1. gas-phase dissociation WCl5(thf)⁻ → WCl5⁻ + THF, thf: tetrahydrofuran: ωB97M-V//ωB97X-D3(BJ) (remark: not checked against measurements; far from the other functionals) energy of dissociation at 0 K 0.81 eV
2. gas-phase dissociation CoFCl(tmeda)⁺ → CoF(tmeda)⁺ + Cl, tmeda: tetramethylethylenediamine: ωB97M-V//ωB97X-D3(BJ) (remark: not checked against measurements) energy of dissociation at 0 K 2.14 eV
3. the gas-phase dissociation WOCl4(NCMe)⁻ (in loosely held pieces) → WOCl3(NCMe)⁻ (rearranged) + Cl, NCMe: acetonitrile: ωB97M-V//ωB97X-D3(BJ) (remark: not checked against measurements; the ion may have a lower form) energy of dissociation at 0 K 3.44 eV
4. gas-phase dissociation Cu(nacnac)(OH2)⁻ (in loosely held pieces) → Cu(OH2) + nacnac⁻, nacnac: N,N'-dimethyl-2,4-pentanediiminato: ωB97M-V//ωB97X-D3(BJ) (remark: not checked against measurements; the ion is at best metastable; a dipole-bound anion wouldn't show in this basis) energy of dissociation at 0 K 1.83 eV
5. gas-phase dissociation Ru(vtms)(CO)4⁻ → Ru(vtms)(CO)3⁻ (rearranged) + CO, vtms: vinyltrimethylsilane: ωB97M-V//ωB97X-D3(BJ) (remark: not checked against measurements) energy of dissociation at 0 K 0.23 eV
6. gas-phase dissociation La(SiMe3)Cl2⁺ → La(SiMe3)Cl⁺ (rearranged) + Cl: ωB97M-V//ωB97X-D3(BJ) (remark: not checked against measurements) energy of dissociation at 0 K 3.71 eV
7. gas-phase dissociation TiCl3(dmae)⁻ → TiCl3 + dmae⁻, dmae: 2-dimethylaminoethoxo: ωB97M-V//ωB97X-D3(BJ) (remark: not checked against measurements) energy of dissociation at 0 K 4.86 eV
8. gas-phase dissociation Sc(OH)(OEt)2⁻ → Sc(OH)(OEt) + OEt⁻: ωB97M-V//ωB97X-D3(BJ) (remark: not checked against measurements) energy of dissociation at 0 K 3.46 eV
9. dissociation of Cr(CO)5(OH2)⁺ into Cr(CO)5 and H2O⁺ in the gas phase: ωB97M-V//ωB97X-D3(BJ) (remark: not checked against measurements; far from the other functionals; the double hybrid and the other functionals disagree) energy of dissociation at 0 K 6.40 eV
10. gas-phase dissociation YCp2(SiH3)⁺ (rearranged) → YCp(SiH3) + Cp⁺: ωB97M-V//ωB97X-D3(BJ) (remark: not checked against measurements) energy of dissociation at 0 K 6.13 eV
11. the gas-phase dissociation Ti(tBu)(OMe)3⁻ → Ti(tBu)(OMe)2 + OCH3⁻: ωB97M-V//ωB97X-D3(BJ) (remark: not checked against measurements) energy of dissociation at 0 K 3.32 eV
12. the gas-phase dissociation SeH(NHtBu)⁻ (in loosely held pieces) → SeH + NHtBu⁻: ωB97M-V//ωB97X-D3(BJ) (remark: not checked against measurements) energy of dissociation at 0 K 1.86 eV
13. gas-phase dissociation LaCp2Br⁻ → LaCp2 + Br⁻: ωB97M-V//ωB97X-D3(BJ) (remark: not checked against measurements) energy of dissociation at 0 K 2.21 eV
14. gas-phase dissociation Ge(NH2)(dmamp)⁻ (rearranged) → Ge(NH2)⁻ + dmamp, dmamp: 1-dimethylamino-2-methyl-2-propoxo: ωB97M-V//ωB97X-D3(BJ) (remark: not checked against measurements; the ion is at best metastable; a dipole-bound anion wouldn't show in this basis) energy of dissociation at 0 K 3.62 eV
15. gas-phase dissociation ZrCl3(dmae)⁺ (rearranged) → ZrCl3⁺ + dmae, dmae: 2-dimethylaminoethoxo: ωB97M-V//ωB97X-D3(BJ) (remark: not checked against measurements) energy of dissociation at 0 K 5.07 eV
16. gas-phase dissociation NbF5(NHMe2)⁺ (in loosely held pieces) → NbF5⁺ + HNMe2: ωB97M-V//ωB97X-D3(BJ) (remark: not checked against measurements) energy of dissociation at 0 K 5.50 eV
17. gas-phase dissociation TeMe(OSiMe3)⁺ → Te(OSiMe3) + CH3⁺: ωB97M-V//ωB97X-D3(BJ) (remark: not checked against measurements) energy of dissociation at 0 K 4.46 eV
18. gas-phase dissociation AsMe2(NEt2)⁺ → AsMe(NEt2) + CH3⁺: ωB97M-V//ωB97X-D3(BJ) (remark: not checked against measurements) energy of dissociation at 0 K 5.16 eV
19. the gas-phase dissociation Cu(nacnac)(OH2)⁺ → Cu(OH2) + nacnac⁺ (rearranged), nacnac: N,N'-dimethyl-2,4-pentanediiminato: ωB97M-V//ωB97X-D3(BJ) (remark: not checked against measurements; a structure keeps a stray imaginary mode) energy of dissociation at 0 K 1.96 eV
20. GaCl2⁺ + NiPr2 dissociation channel of isolated GaCl2(NiPr2)⁺: ωB97M-V//ωB97X-D3(BJ) (remark: not checked against measurements; the ion is at best metastable) energy of dissociation at 0 K 3.40 eV
21. gas-phase dissociation Mo(vtms)(CO)5⁺ → Mo(CO)5⁺ + SiMe3(vinyl), vtms: vinyltrimethylsilane: ωB97M-V//ωB97X-D3(BJ) (remark: not checked against measurements; far from the other functionals) energy of dissociation at 0 K 1.82 eV
22. gas-phase dissociation MnCp(C2Me2)(CO)⁻ → MnCp(C2Me2)⁻ + CO, C2Me2: 2-butyne: ωB97M-V//ωB97X-D3(BJ) (remark: not checked against measurements; far from the other functionals; a ground state's spin is unsure; spin-contaminated) energy of dissociation at 0 K 0.84 eV
23. MgH(NiPr2)⁺(g) → MgH(g) + NiPr2⁺(g, rearranged): ωB97M-V//ωB97X-D3(BJ) (remark: not checked against measurements) energy of dissociation at 0 K 0.73 eV
24. gas-phase dissociation ZrCl3(dmae)⁻ → ZrCl3⁻ + dmae, dmae: 2-dimethylaminoethoxo: ωB97M-V//ωB97X-D3(BJ) (remark: not checked against measurements; a ground state's spin is unsure) energy of dissociation at 0 K 5.07 eV